When B2 NiMn [Pm-3m] (on the lattice of NiTi) is calculated with GGA-PBEsol, the magnetic moment per atom is 2.22 Bohr magnetons per atom.